Computed values

* 4H-carborundum, Mg_Si-F_i complex, 4H polytype, charge +1, C1 but nearly Cs symmetry: RPBE at r2SCAN's lattice (remark: the ground state's spin is unsure) bond length r(F–C) in the defect centre 1.462 Å, bond length r(Mg–F) in the defect centre 1.788 Å
* aminated m-HfO2(001) (bridging NH2: 3.8 nm⁻², bridging OH: 3.8 nm⁻²), band of the O-H stretch of hydrogen-bonded OH bonded to two Hf (the lower in wavenumber of 2 such; one mode per cell) at the reacting site after the step N-H* + HfCl4 → N-HfCl3* + HCl, 1.1 nm² cell: r2SCAN+rVV10 (remark: such values missed their lab check in r2SCAN+rVV10; the product may have lower forms) harm. freq. 2797 cm⁻¹, harmonic wavenumber ν̃ of the deuterated analogue (D instead of H) 2043 cm⁻¹
* diamond cubic Si (Fd-3m), Pt on Si's site next to interstitial Si, net spin 1 μB at charge +1 and 0 μB at charge 0: HSE (remark: it has rearranged away from the named sites) charge-state transition level (+1/0) referenced to the VBM 0.03 eV, charge-state transition level (+1/0) under the CBM 1.11 eV
* a bilayer of GaSe-type GaInS2 (S-Ga-In-S from the bottom) on PtSe2 in AbC CbbC stacking, sites lettered from the bottom, anions in capitals, strained to a common lattice: r2SCAN+rVV10 (remark: not checked against measurements) energy relative to AbC AccA stacking 80.70 meV per unit cell, d_int (distance between the layers' facing atomic planes) 3.859 Å, potential step ΔV (upper minus lower vacuum) -356.6 mV
* Ge(111):Cl (one Cl atop each top-layer Ge atom) at an added Cl coverage of 3.2 per nm², 1.25 nm² cell: r2SCAN+rVV10 (remark: a rebuilt layer, which a real surface needn't reach) ⟨q_Bader⟩ before modification, lifted surface Ge bonded to 1 added Cl -0.01 e, average Bader charge after modification on lifted surface Ge bonded to 1 added Cl 0.61 e, mean interatomic distance r(Ge–Ge) in the intact back bonds before the surface is modified, for a lifted surface Ge that goes on to bind 1 added Cl 2.436 Å, mean interatomic distance r(Ge–Ge) in the intact back bonds once the surface is modified, for a lifted surface Ge with 1 added Cl attached 2.501 Å
* amorphous InGaZnO4 with 6.9 OH per nm², surface O atom (bonded to Ga, and to W of the adsorbate; 0.5 Å below the adsorbate-free surface's top heavy atom) beside the adsorbed product of the step O-H* + O-W(NtBu)2(NMe2)* → (O)2W(NtBu)2* + HNMe2 (earlier: W(NtBu)2(NMe2)2 binds at O-H and loses NMe2 as HNMe2), coverage 0.86 per nm²: PBEsol ΔSCF on r2SCAN+rVV10 geometries (remark: its lab check passed, but had no case like this; one small patch, and a learned potential made the glass; the surface is metastable, as it has a lower form; the product may have lower forms) O 1s core ionization energy (relative to the vacuum level of the surface with no adsorbate, calibrated using one experimental peak) 535.50 eV, O 1s relative binding energy (substrate line set to zero) 0.85 eV
* Pt(111) (clean surface), surface Pt atom (bonded to 9 Pt, and to O of the adsorbate; 0.1 Å above the adsorbate-free surface's top heavy atom) beside intact adsorbed HCOOH, coverage 0.94 per nm²: PBEsol ΔSCF on r2SCAN+rVV10 geometries BE(Pt 4f7/2) relative to the Fermi edge with single-line experimental calibration 71.03 eV, Pt 4f7/2 relative binding energy (substrate line set to zero) -0.03 eV
* CoAl (cobalt monoaluminide) (Pm-3m), one He atom captured by the Co monovacancy, He next to 8 Al and 6 Co: r²SCAN (remark: run without spin, though r2SCAN would give the crystal moments) nearest He–Al separation 2.41 Å, nearest He–Co separation 2.88 Å, He offset from the closest perfect-lattice Co position (a vacancy) 0.00 Å
* Ge substituting for Rh at the Σ3 (112)[1-10] symmetric tilt grain boundary in CsCl-type RhAl, most stable site, one solute atom per 0.87 nm²: r²SCAN distance between the germanium solute and its closest rhodium neighbor 2.48 Å, distance between the germanium solute and its closest aluminum neighbor 2.67 Å, Bader charge of the Ge solute -0.85 e, germanium solute atomic volume from Voronoi analysis 14.5 Å^3
* a-SiO2 with F coverage of 4.1 nm⁻², Hf atom (bonded to 4 F, and to 2 O of the surface) of intact adsorbed HfF4, coverage 0.69 per nm²: HSE06 ΔSCF on r2SCAN+rVV10 geometries (remark: its lab check passed, but had no case like this; one small patch, and a learned potential made the glass; the surface is metastable, as it has a lower form; its calibration, in a metal, may not carry over; less sure for a transition metal in a compound) Hf 4f7/2 core ionization energy (relative to the vacuum level of the surface with no adsorbate, calibrated using one experimental peak) 23.98 eV
* zinc-blende ZnTe, Pt_Zn: DD-RSH-CAM (remark: spin-orbit coupling matters here, and is left out; less sure for a partly filled d or f shell) charge-state transition level (+1/0) referenced to the VBM 0.26 eV, charge-state transition level (+1/0) under the CBM 2.55 eV, charge-state transition level (0/-1) referenced to the VBM 1.16 eV, charge-state transition level (0/-1) under the CBM 1.64 eV, charge-state transition level (-1/-2) referenced to the VBM 1.99 eV, charge-state transition level (-1/-2) under the CBM 0.82 eV
* bare Al(111), C atom (in CH2O; bonded to 2 H and O, and to Al of the surface) of the adsorbed product of the step OMe* → H2C=O* + H* (earlier: OMe is adsorbed alone), coverage 0.91 per nm²: PBEsol ΔSCF on r2SCAN+rVV10 geometries (remark: its lab check passed, but had no case like this; the product may have lower forms) BE(C 1s) relative to the Fermi edge with single-line experimental calibration 284.96 eV
* elementary step HCHO* → HCO* + H* on Rh(111) precovered with 1.9 cyclopentadienyl groups per nm², 1.57 nm² cell: harmonic transition-state theory on optB88-vdW//rev-vdW-DF2 (remark: the same calculation in rev-vdW-DF2 missed its lab check on clean surfaces' barriers) base-10 logarithm of the forward reaction rate constant in s⁻¹ at 200 °C 12.4, base-10 logarithm of the forward reaction rate constant in s⁻¹ at 300 °C 12.5, base-10 logarithm of the forward reaction rate constant in s⁻¹ at 400 °C 12.6, log10(k_rev/s⁻¹) at 300 °C, per site at unit coverages 7.3
* HfZrO4 (hafnium zirconate) (Pc), La_Zr-Sr_Hf complex, an ordered alloy, in its lowest form at each charge: HSE (remark: the supercell may bias an open shell's anisotropy; not checked against measurements) biaxial strain coefficient of the formation energy, (001) plane, tensile strain positive, charge state q = 0 -470 meV/%, strain coefficient of the formation energy for uniaxial stress along [100], tension positive, charge state q = 0 -65 meV/%
* reaction CO* → C* + O* on Si-terminated tetragonal WSi2(112) precovered with 14.5 Si per nm², 1.24 nm² cell: optB88-vdW//rev-vdW-DF2 (remark: the same calculation in rev-vdW-DF2 missed its lab check on clean surfaces' barriers; the surface itself rearranges; the search may have missed a lower arrangement of the layer) E_a from the adsorbed reactant 0.25 eV, apparent activation energy relative to the gas-phase reactant -0.93 eV, transition-state destabilization relative to the clean surface, both energies referenced to the gas (positive = less stable) -0.97 eV
* vacancy-containing CaTiO3 perovskite (1 Ca-site and 1 O-site vacancy in 8 formula units), lowest arrangement found, stress-free, space group Pm, pseudocubic axes a ≤ b ≤ c: LDA (remark: not checked against measurements; the perovskite cell's tilts and polarity may come from its cation order; functionals give different space groups) avg. ∠M–X–M (X = anion linking MX₆ octahedra) 154.0 °, max(abs(α − 90°), abs(β − 90°), abs(γ − 90°)) 1.2 °
* reaction Zr(N(CH3)2)3Cp(g) + 2 SiH3N(CH3)2(g) → ZrSi2(s) + 5 CH3NCH2(g) + 5/2 C2H4(g) + 3 H2(g): r2SCAN+rVV10//rev-vdW-DF2 (remark: this method missed its lab check, putting depositions too far uphill) electronic energy change of the reaction, ΔE 7.44 eV, reaction free energy ΔG(T = 200 °C, p_i = 1 bar for each gas) 1.71 eV, reaction free energy ΔG(T = 300 °C, p_i = 1 bar for each gas) 0.65 eV, reaction free energy ΔG(T = 400 °C, p_i = 1 bar for each gas) -0.41 eV
* clean β-Ga2O3(010) surface, reaction GaCl3* + N2H4(g) → GaCl3(N2H4)* at a top Ga atom (originally bonded to 3 O), 1.37 nm² cell: ωB97M-V//r2SCAN+rVV10 (remark: not checked against measurements; a state may be metastable; the surface is metastable, as it has a lower form) reaction energy of ligand uptake -1.57 eV
* interstitial nitrogen just below the aluminum-terminated (110) surface of Al3Ti, the most weakly bound atom of an adsorbed layer of 10.0 N atoms/nm² (7 per cell), with the others left on the surface, most stable site 2.15 to 5 Å deep: r2SCAN+rVV10 on rescaled rev-vdW-DF2 geometries (remark: the same calculation in rev-vdW-DF2 missed its lab check on pure metals; the layer reconstructs the surface, and other reconstructions may be lower; a whole plane shifted sideways, so it may depend on the slab's size; reference state: metastable, as a structure with a displaced host atom lies over 1 eV lower) E − E(N on surface) 0.17 eV
* amorphous In-Ga-O with In:Ga = 1:5, O atom (neighbours Ga at 1.84 Å (which has 4 O), Ga at 1.90 Å (5 O), In at 2.13 Å (5 O)), defect-free, quenched sample 5: HSE06 ΔSCF on r2SCAN geometries (remark: not checked against measurements; a learned potential made the glass) oxygen 1s core-level binding energy minus its mean value in the film without defects 0.16 eV
* amorphous Ga-Zn-O with Ga:Zn = 1:5, Zn atom (neighbours O at 1.97, 1.97 and 2.03 Å; H at 1.61 Å; nearest metal Zn at 2.76 Å; 1.61 Å from the defect) at interstitial H (charge -1; as H on metal; nearest metals Zn at 1.6 Å, Zn at 1.7 Å, Ga at 3.3 Å, Zn at 3.4 Å and Zn at 3.5 Å): r²SCAN (remark: not checked against measurements; a learned potential made the glass; usually not the lowest form at this charge; includes a lasting rearrangement of the glass; without the cell's charged background, about 0.2 eV higher per unit of positive charge; with the core hole its sign may differ) Zn 1s BE shift (initial state only) vs. mean Zn BE of the defect-free film 0.46 eV, defect-induced initial-state shift in the Zn 1s binding energy of the same atom 0.77 eV
* rock salt AlN with Li on 12.5% of the cation sites and P on 12.5% of the cation sites, stress-free, one quasi-random Al36Li6P6N48 cell: HSE06 on r2SCAN+rVV10 geometries (remark: not checked against measurements) highest occupied level relative to that of the wurtzite phase, aligned at the anions -0.93 eV, conduction-band offset relative to the wurtzite phase, aligned at the anions 0.37 eV
* Al(CH3)2 adsorbed on Al-terminated RuAl(100) precovered with 1.9 dmbd per nm², 1.61 nm² cell, dmbd: 2,3-dimethylbutadiene: r2SCAN+rVV10//rev-vdW-DF2 (remark: the same calculation in rev-vdW-DF2 missed its lab check on clean surfaces; the program warned about an electronic state) reaction energy of formation from solid aluminum, gaseous CH4 and gaseous H2 0.53 eV
* Ca at the Cu(111)/TiN(111) coincidence interface with N-terminated TiN, one solute atom per 0.66 nm², matched at 4:3 surface cells, rotated by 30°, TiN strained by -2.4% and -2.4%: RPBE (remark: the same calculation in r2SCAN missed its lab check; an idealized interface, with no sites tried inside the TiN; may depend strongly on the coverage; the two sides sheared, so it depends on the coverage) change in ideal work of separation per segregant atom, Rice-Wang thermodynamic model, segregant on the Cu fracture surface (negative if embrittling) 0.13 eV